First-principles data

compound & symmetry & case & theory & remark & result \\
\hline
BeGeP2 & I-42d & self-trapped hole & r2SCAN meta-GGA & no self-trapped carrier was found & self-trapping energy E_ST 0.00 eV \\
InSc3S6 & R3 & self-trapped electron & r2SCAN meta-GGA & no self-trapped carrier was found & self-trapping energy E_ST 0.00 eV \\
AlZnSbTe & R3m & self-trapped hole & r2SCAN+rVV10 & no self-trapped carrier was found & self-trapping energy E_ST 0.00 eV \\
ordered Ga1.5Al0.5O3 & R-3 & self-trapped hole & r2SCAN meta-GGA & - & self-trapping energy E_ST 0.72 eV; level position above the VBM 2.06 eV; lattice distortion energy 1.34 eV; activation energy for hopping 0.37 eV \\